DFT results

formula & space group & system & theory & computed Eg^dir [eV] \\
\hline
HgMgSnSe2S2 & C2 & - & HSE06@PBE & 2.137 \\
BaSrTiZrO6 & F-43m & biaxial ε∥ = -2.4%, (001) plane & HSE06 & 3.954 \\